rev-vdW-DF2 run on clean wz-ZnO(10-10) surface, ordered monolayer of the carboxylic acid C3H6O2 (R-COOH → RCOO* + H*, R = ethyl, H* on a surface anion), coverage 2.98 molecules nm⁻², 1 per surface cell finished: average number of bonds formed with the substrate = 2 per molecule, average adsorbate–substrate bond length d(O–Zn) = 2.01 Å